DFT results

Formula, System, Functional, Remark, Result
bare tungsten(110), "reaction [C4H9S]* + Ta(NtBu)(NMe2)3 → NMe2* + [C4H9S]Ta(NtBu)(NMe2)2 (Ta(NtBu)(NMe2)3 = (tert-butylimido)tris(dimethylamido)tantalum) at a full inhibitor layer of butanethiol (bound by BuSH → C4H9S* + ½ H2; 6.1 per nm²), less one molecule per cell,, 1.48 nm² cell, gas at 10 Pa", transition-state theory on optB88-vdW//r2SCAN+rVV10, "not checked against measurements; from a constrained structure, not a true saddle; the reference layer relaxed to a lower form; with estimated vibrations", log10 of the rate constant from the adsorbed state in s⁻¹ at 250 °C -50.1
amorphous HfO2 with 6.7×10¹⁴ OH/cm², "tetrakis(dimethylamido)hafnium adsorbed on a full inhibitor layer of pinacolborane (bound by HBpin + H* → BC6H12O2* + H2; 3.3 per nm²), less one molecule per cell,, 1.19 nm² cell", ωB97M-V//r2SCAN+rVV10, not checked against measurements; one patch of a glass that a learned potential made, molecular adsorption energy (negative if bound) -1.08 eV
fluorine-functionalized amorphous SiO2 at a coverage of 4.1 F/nm², "reaction F* + Hf(MeCp)2Me(OMe) → OMe* + Hf(MeCp)2MeF (Hf(MeCp)2Me(OMe) = methoxo(methyl)bis(methylcyclopentadienyl)hafnium), 1.45 nm² cell", ωB97M-V//r2SCAN+rVV10, r2SCAN+rVV10 missed its lab check on barriers; a higher saddle may lie on the way; an unconfirmed saddle; one patch of a glass that a learned potential made; the slab has a lower form, E_TS relative to the separated reactants -0.40 eV
bare C54-TiSi2(001), "reaction C5H7O2* + H2O → Hacac + OH* at a full inhibitor layer of acetylacetone (enol) (bound by Hacac → C5H7O2* + H*; 2.6 per nm²), 1.57 nm² cell", rev-vdW-DF2//r2SCAN+rVV10, r2SCAN+rVV10 missed its lab check on layers' densities and losses; includes a rearrangement of the surface; the slab has a lower form, activation energy from the adsorbed state 0.55 eV
"AlN(0001), with NH2 on three in four of the top Al atoms and NH3 on the rest, carrying the product of Mo(MeCp)(CO)2(NO) → Mo(MeCp)(CO)(NO)* + CO", "reaction Mo(MeCp)(CO)(NO)* + H2 → Mo(MeCp)(CO)(NO)(H2) (which leaves the surface), 1.00 nm² cell, gas at 10 Pa", transition-state theory on optB88-vdW//r2SCAN+rVV10, not checked against measurements; the polar slab has an unscreened field, "E_a(from adsorbed state, 250 °C) in the Arrhenius rate law 0.88 eV; log10 of the rate constant from the adsorbed state in s⁻¹ at 250 °C 2.7; log10(k_−1/s⁻¹) for the reverse step at 250 °C 5.8; Arrhenius-form activation energy for release of the gaseous product from the surface at 250 °C 0.62 eV; common logarithm of k_des in s⁻¹ for the volatile product at 250 °C 11.2; log10 of the reaction probability per surface collision at 250 °C -9.2"
clean (100)-oriented TiN surface, "reaction Y(MeCp)3 → Y(MeCp)2* + MeCp* (Y(MeCp)3 = tris(methylcyclopentadienyl)yttrium) at a full inhibitor layer of butanethiol (bound by BuSH → C4H9S* + ½ H2; 5.6 per nm²), 1.78 nm² cell, gas at 10 Pa", transition-state theory on optB88-vdW//r2SCAN+rVV10, "not checked against measurements; a structure isn't fully relaxed; a surface atom is drawn up, over an unknown barrier; from a constrained structure, not a true saddle; its electronic state is in doubt; the final products' energy is unknown; the reference layer relaxed to a lower form; with estimated vibrations", "log10 of the net turnover frequency in s⁻¹ at 150 °C, neglecting competing reactions -91.7; log10 of the net turnover frequency in s⁻¹ at 250 °C, neglecting competing reactions -74.6; log10 of the net turnover frequency in s⁻¹ at 350 °C, neglecting competing reactions -63.0"
"amorphous MoO3 with 4.1 OH per nm² (a model of molybdenum's native oxide), carrying the product of O-H* + Ru(C6H6)(chd) → O-Ru(C6H6)(chd·H)*", "reaction Ru(C6H6)(chd·H)* + H2 → RuH(C6H6)* + chd·H2, 1.46 nm² cell, gas at 10 Pa", transition-state theory on optB88-vdW//r2SCAN+rVV10, not checked against measurements; a lower path may exist; one patch of a glass that a learned potential made; the precursor's own reaction is doubtful; with estimated vibrations, log10 of the rate constant from the adsorbed state in s⁻¹ at 250 °C -4.4
"bare cubic TaN(100), distorted", "reaction Ru(EtCp)(dmpd) → Ru(EtCp)* + dmpd* (Ru(EtCp)(dmpd) = (2,4-dimethylpentadienyl)(ethylcyclopentadienyl)ruthenium), 1.54 nm² cell", r2SCAN+rVV10, this method missed its lab check on barriers; a higher saddle may lie on the way; a structure isn't fully relaxed; an unconfirmed saddle; crowded by its periodic images; its electronic state is in doubt; the adsorbed molecule has a nearly broken bond; the ideal slab's distortion is peculiar to this cell, activation energy from the adsorbed state 1.85 eV
bare copper(111), "reaction RuO4 → RuO3* + O* at a full inhibitor layer of butyltrihydroxysilane (bound by Si(nBu)(OH)3 → SiC4H11O3* + ½ H2; 5.4 per nm²), less one molecule per cell,, 1.48 nm² cell", optB88-vdW//r2SCAN+rVV10, "not checked against measurements; the inhibitors move aside, over an unknown barrier; the reference layer relaxed to a lower form; the top may be a constrained point on the way into the layer", "E_TS relative to the separated reactants -0.15 eV; transition-state destabilization by the inhibitor (positive if raised), inhibited minus uninhibited surface at their respective best sites 1.74 eV"
"bare CoSi2(111), ending in a Si-Co-Si trilayer versus amorphous SiO2 with 4.1 OH per nm²", "initial uptake of tricarbonyl(trimethylenemethane)ruthenium with no inhibitor, precursor at 10 Pa", transition-state theory on optB88-vdW//r2SCAN+rVV10 (no better than guessing on published processes), "r2SCAN+rVV10 missed its lab check on sticking probabilities; first steps on ideal surfaces, not a film's selectivity; one patch of a glass that a learned potential made; the reference surface relaxed to a lower form; the slab has a lower form; this approach missed its lab check on selectivity; uptake on CoSi2(111) may be too high", log10 of the uptake rate on CoSi2(111) over that on SiO2 at 150 °C 4.6
bare rhodium(111), "reaction [C4H9S]* + Ru(EtCp)2 → EtCp* + [C4H9S]Ru(EtCp) (Ru(EtCp)2 = bis(ethylcyclopentadienyl)ruthenium) at a full inhibitor layer of butanethiol (bound by BuSH → C4H9S* + ½ H2; 7.0 per nm²), 0.99 nm² cell, gas at 10 Pa", transition-state theory on rev-vdW-DF2//r2SCAN+rVV10, "not checked against measurements; a structure isn't fully relaxed; a surface atom is drawn up, over an unknown barrier; an inhibitor lifts off the surface, over an unknown barrier; from a constrained structure, not a true saddle; its electronic state is in doubt; r2SCAN+rVV10's magnetism here may be an artefact; with estimated vibrations", log10 of the rate constant from the adsorbed state in s⁻¹ at 250 °C -34.3
molybdenum (110) surface with an ordered (2×1) oxygen adlayer in three-fold hollows at half-monolayer coverage, "MoCl5 adsorbed on a full inhibitor layer of butanethiol (bound by BuSH → C4H9S* + ½ H2; 5.0 per nm²), 1.82 nm² cell, gas at 10 Pa", transition-state theory on optB88-vdW//r2SCAN+rVV10, "not checked against measurements; each molecule is taken to wait as the bound ion; the adsorbed precursor is ionized, so this holds only at about one per cell; with estimated vibrations", "common logarithm of the fraction of sites occupied by the intact molecule at equilibrium at 400 °C, disregarding reactions -2.2"
amorphous Al2O3 with 7.2×10¹⁴ OH/cm², "reaction O-H* + RuO4 → O-RuO3(OH)*, 1.11 nm² cell, gas at 10 Pa", transition-state theory on rev-vdW-DF2//r2SCAN+rVV10, this method missed its lab check on sticking probabilities; one patch of a glass that a learned potential made; the slab has a lower form, log10(k_−1/s⁻¹) for the reverse step at 250 °C 5.0
bare ruthenium(0001), "reaction Ru(tmm)(CO)3 → C7H5O3Ru* + H* (by C-H scission; Ru(tmm)(CO)3 = tricarbonyl(trimethylenemethane)ruthenium) at a full inhibitor layer of benzoic acid (bound by PhCOOH → C7H5O2* + ½ H2; 1.9 per nm²), 1.57 nm² cell, gas at 10 Pa", transition-state theory on r2SCAN+rVV10, "not checked against measurements; assumes that the H is carried off; the inhibitors move aside, over an unknown barrier; with estimated vibrations", "log10 of the net turnover frequency in s⁻¹ at 150 °C, neglecting competing reactions -15.4; log10 of the net turnover frequency in s⁻¹ at 250 °C, neglecting competing reactions -12.7; log10 of the net turnover frequency in s⁻¹ at 350 °C, neglecting competing reactions -10.8"
"amorphous Si3N4 film surface with NH2 and NH site densities of 4.3 and 4.3 nm⁻², respectively", "bis(N,N'-diisopropylacetamidinato)cobalt adsorbed, 2.33 nm² cell", HSE06-D3(BJ)//r2SCAN+rVV10, not checked against measurements; one patch of a glass that a learned potential made; the slab has a lower form, molecular adsorption energy (negative if bound) -1.39 eV
"disordered RuO2 layer on Ru(0001), with 3.8 OH per nm² (a model of ruthenium's native oxide)", "reaction Ru(EtCp)2 → C14H17Ru* + H* (by C-H scission; Ru(EtCp)2 = bis(ethylcyclopentadienyl)ruthenium) at a full inhibitor layer of butanethiol (bound by BuSH + OH* → C4H9S* + H2O; 3.8 per nm²), less one molecule per cell,, 1.57 nm² cell", r2SCAN+rVV10, not checked against measurements; its electronic state is in doubt; one patch of a glass that a learned potential made; the reference layer relaxed to a lower form, "reaction energy with the products still adsorbed, referenced to the separated reactants 0.97 eV"